Calculated properties

α-quartz GeO2 in P3121, F on O's site next to F on O's site, charge +1, spin 1/2, about C1 symmetry, nucleus: Ge with 3 O at 1.73 to 2.08 Å, part of the defect and with the most spin by HSE06 (remark: this charge is never the stable one; the isotropic part lacks core polarization) → ⁷³Ge principal hyperfine coupling constant of smallest magnitude -977 MHz, ⁷³Ge A-tensor principal component (second largest in magnitude) -978 MHz, largest-magnitude principal value of the ⁷³Ge hyperfine tensor -1029 MHz
Al(CH3)2 adsorbed on Al-terminated θ-CuAl2(001) precovered with 3.8 (Cp) per nm², supercell area of 1.83 nm² by r²SCAN+rVV10//rev-vdW-DF2 (remark: the same calculation in rev-vdW-DF2 missed its lab check on clean surfaces; the surface itself rearranges; an adsorbed state may be short-lived; the search may have missed a lower arrangement of the layer) → ΔE_f (vs. Al(s), CH₄(g), H₂(g)) 1.68 eV
InAlP₂ (space group P-4m2) in which Mg replaces 3.12% of the In atoms (3.4×10²⁰ cm⁻³), chemically ordered alloy, periodic neutral impurities, r2SCAN lattice of the undoped host, spin-orbit coupling neglected by TASK on r²SCAN geometries (remark: the same calculation in HSE06 missed its lab check) → optical effective mass for the same hole doping modelled by a uniform neutralising background instead of dopants 0.581 m_e, unscreened plasma energy of the pristine host with as many holes and a uniform compensating background charge 0.898 eV
a-In-Zn-O (cation ratio In:Zn = 1:3), Zn atom (bonded to 4 O; 3.10 Å from the defect) at interstitial H (charge -1; as H on metal; nearest metals Zn at 1.6 Å, In at 1.9 Å, Zn at 2.4 Å, Zn at 3.1 Å and Zn at 3.4 Å) by r2SCAN (remark: such values missed their lab check; a learned potential made the glass; usually not the lowest form at this charge; the sign means little, as η is near 1) → C_Q (e²qQ/h) of ⁶⁷Zn -12.4 MHz, EFG tensor asymmetry 0.99
zinc-blende ZnS, S-site P, charge -1, Td symmetry, local vibrational mode: the highest of 2, 3-fold degenerate by HSE06 at r²SCAN's lattice → harmonic vibrational frequency (64-site supercell, single k-point) 397 cm⁻¹
dissociation of adsorbed SiH₄ to adsorbed SiH₃ and H on Mo(110) with 2.3 preadsorbed acetylacetonate ligands per nm², 1.75 nm² cell, acac: acetylacetonate by optB88-vdW//rev-vdW-DF2 (remark: the same calculation in rev-vdW-DF2 missed its lab check on clean surfaces' barriers; the layer has a lower arrangement that the search missed; no saddle, as the path falls straight to the products) → proposed-path peak energy vs. separately adsorbed products 0.25 eV, top of the proposed energy profile, with the gas-phase reactant as the zero of energy -1.92 eV
low-density a-InGaZnO₄ (ρ = 4.75 g/cm³), In atom (bonded to 5 O; 3.71 Å from the defect) at two interstitial H from a split H2 (charge 0; as one H on metal and a hydroxyl; the metals nearest to either H are Zn at 1.6 Å, Ga at 2.5 Å, Zn at 2.5 Å, Ga at 3.2 Å and In at 3.7 Å) by LAK on r²SCAN geometries (remark: such values missed their lab check, which had only other elements; a learned potential made the glass) → ¹¹⁵In NQCC (C_Q) 205 MHz
a bilayer of GaSe-type GaInS2 (S-Ga-In-S from the bottom) on GaSe-type GaInS2 (S-In-Ga-S from the bottom) in AbbA CbbC stacking, sites lettered from the bottom, anions in capitals by HSE06 on r²SCAN+rVV10 geometries (remark: not checked against measurements) → E_VBM − E_vac (top-side vacuum, k at 0.14 of Γ→K) -6.835 eV, VBM weight on layer 1 from the bottom 50 %, VBM weight on layer 2 from the bottom 50 %, CBM energy at the Γ point referenced to the top-surface vacuum level -4.377 eV, CBM weight on layer 1 from the bottom 50 %, CBM weight on layer 2 from the bottom 50 %
a-In-Zn-O (cation ratio In:Zn = 2:1), O atom (bonded to 2 In and 2 Zn at 1.89 to 2.28 Å), no defects, quench #3 by r²SCAN with semicore states (remark: such values missed their lab check; a learned potential made the glass) → C_Q (e²qQ/h) of ¹⁷O -3.28 MHz
zinc-blende GeSi in F4̄3m, #216, Ge-site Co, ordered model, charge q = 0, spin moment 1 μ_B by HSE06 (partly with r²SCAN force constants) + T-matrix and Boltzmann transport (remark: the same calculation in r2SCAN missed its lab check; leaves out scattering by the defect's spin or reorientation; rough, as its electronic state depends on the k-points; the real, disordered material conducts heat much less well) → defect concentration n_d that lowers κ_L by 10% at 300 K 6.5e+17 cm⁻³, defect concentration n_d that lowers κ_L by 50% at 300 K 1.9e+19 cm⁻³
gaseous Ru(CO)4(CNMe), name: tetracarbonyl(methyl isocyanide)ruthenium by binary-encounter-Bethe (BEB) theory on G0W0 levels//ωB97X-D3(BJ) (remark: not checked against measurements) → total cross section for ionization by electron impact at 50 eV 22.8 Å², total cross section for ionization by electron impact at 70 eV 24.8 Å², total cross section for ionization by electron impact at 100 eV 24.9 Å², total cross section for ionization by electron impact at 200 eV 20.7 Å², total cross section for ionization by electron impact at 500 eV 12.6 Å², total cross section for ionization by electron impact at 1000 eV 7.80 Å²
HfZrO₄ in Pc, #7, O-site N, on the O sublattice with 2 Hf and 1 Zr neighbours, average bond length 2.11 Å, total magnetization 0 μB for q = +1 and 1 μB for q = 0 by r2SCAN (remark: one charge is never the lowest (negative U); this method missed its lab check) → transition level ε(0/+) measured from the VBM 0.90 eV, donor ionization energy (0/+) 3.57 eV
dissociation of adsorbed cyclo[CH(SiCl)CHCHCHCH] into adsorbed Cp and SiCl on the Si-terminated HfSi(210) surface (lattice parameters b < c < a) by RPBE//rev-vdW-DF2 (remark: the saddle has no imaginary mode on a rigid slab) → activation energy from the adsorbed reactant 0.71 eV
Ruddlesden-Popper Sr₄Ti₃O₁₀ with Ti-site Hf substitution (x = 2/2 per formula unit), lowest-energy configuration found, zero stress, SG P21/c, ideal RP-cell axes a ≤ b by LDA (remark: the same calculation in PBEsol on the r2SCAN+rVV10 structure missed its lab check; the Ruddlesden-Popper cell can't hold tilts that may lower it) → ε_∞,aa 5.19, optical dielectric constant along the b axis 5.19, high-frequency dielectric constant along c 5.08
Si₃H₈/WSi₂(112) adsorption system (tetragonal phase, Si-terminated, 14.5 Si/nm² preadsorbed), supercell area of 1.24 nm² by rev-vdW-DF2 (remark: this method missed its lab check on clean surfaces; the surface itself rearranges; the layer rearranges into a lower form than its reference; an adsorbed state may be short-lived; the search may have missed a lower arrangement of the layer) → chemisorption or physisorption energy (negative if bound) -0.81 eV, coverage-induced change in adsorption energy from the clean surface (positive if weaker) -0.26 eV
germanium interstitial in amorphous ZrO₂, total charge +2, E_F halfway between the band edges, sample mean over cells with the metal at each cell's lowest-energy site by PBEsol on r²SCAN geometries (remark: not checked against measurements; a learned potential made the glass) → incorporation energy with respect to bulk Ge -0.08 eV, E_sol vs. isolated Ge atom -4.23 eV